DFT results

TlMnMoF6 (P-31c) | r²SCAN+U | nearest neighbours (Mo–F) 2.07 Å | nearest neighbours (Mn–F) 2.13 Å | nearest neighbours (Tl–F) 2.78 Å
Ag6NiF12 (R-3) | r²SCAN+U | magnetic moment 0.11 μB per atom
Ca2Pt3AgZn4 (P-4m2) | r2SCAN meta-GGA | states at Fermi level with spin-orbit coupling 0.34 per eV per atom
RbPtBi (C2/m) | r²SCAN+rVV10 | states at Fermi level with spin-orbit coupling 0.42 per eV per atom
Rh4GeSi3 (Pm) | r2SCAN meta-GGA (remark: metallic, and in good metals electrons carry most of the heat) | bulk over shear modulus 2.13 | longitudinal sound speed 6.22 km/s | transverse sound speed 3.34 km/s | mean sound speed 3.73 km/s | Debye temperature 461 K | minimum lattice thermal conductivity 1.2 W/(m K)
Co2P3O10 (P-1) | r²SCAN+U | mean Bader basin volume (Co) 9.9 Å³ | mean Bader basin volume (P) 2.9 Å³ | mean Bader basin volume (O) 16.2 Å³
Ni2Pt8Ga (C2/m) | r2SCAN meta-GGA | sizes of spin moments (with spin-orbit coupling, Ni) 1.01 μB | net spin moment (with spin-orbit coupling) 3.25 μB per formula unit
TaNbCAs (P-3m1) | r2SCAN meta-GGA | states at the Fermi level per eV per atom of its element (Ta 5d) 0.44 | states at the Fermi level per eV per atom of its element (Nb 4d) 0.53 | states at the Fermi level per eV per atom of its element (C 2p) 0.075 | states at the Fermi level per eV per atom of its element (As 4s) 0.015 | states at the Fermi level per eV per atom of its element (As 4p) 0.15
Mg2TiIr5B2 (P4/mbm) | r2SCAN meta-GGA | plasma frequency 3.79 eV | rms Fermi velocity 5.67 ×10⁵ m/s | resistivity times mean free path 21.8 ×10⁻¹⁶ Ω m² | lowest plasma frequency 3.07 eV | highest plasma frequency 4.92 eV | resistivity times mean free path along best axis 13.8 ×10⁻¹⁶ Ω m²
Ba3Y3ScTe8 (R-3m) | r²SCAN+rVV10 | electrons per atom (filled shells, Ba 5p) 6.0 | band centre from the Fermi level (filled shells, Ba 5p) -14.70 eV | electrons per atom (filled shells, Y 4d) 2.0 | electrons per atom (filled shells, Sc 3d) 1.7 | band centre from the Fermi level (filled shells, Sc 3d) -3.11 eV | electrons per atom (filled shells, Te 5s) 1.8
Na5TcO6 (C2/m) | r2SCAN meta-GGA | distance to the next valence band 0.00 eV
LaPd6Sb4 (P-6m2) | r2SCAN meta-GGA | interband ε2 (0.5 eV) 91 | interband ε2 (0.75 eV) 66 | interband ε2 (1 eV) 32 | interband ε2 (1.25 eV) 24 | interband ε2 (1.5 eV) 16 | interband ε2 (2 eV) 13